Computed values

formula	symmetry	method	result
MgMnO3	R-3	r2SCAN+U	phonon mean free path at 50% cumulative lattice thermal conductivity at 300 K (BTE, r2SCAN+U) 59.3 nm; 4-phonon to total scattering rate ratio τ_4ph⁻¹/τ_tot⁻¹ for heat-carrying modes (phonon BTE, r2SCAN+U, 300 K) 3.8 %; enhancement of lattice thermal conductivity by isotopic purification at 300 K (r2SCAN+U) 1.4 %
LiV4O10	P1	r2SCAN+U	phonon mean free path at 50% cumulative lattice thermal conductivity at 300 K (BTE, r2SCAN+U) 8.1 nm; 4-phonon to total scattering rate ratio τ_4ph⁻¹/τ_tot⁻¹ for heat-carrying modes (phonon BTE, r2SCAN+U, 300 K) 17.6 %; fraction of bulk lattice thermal conductivity retained at a grain size of 50 nm (300 K, r2SCAN+U) 83.8 %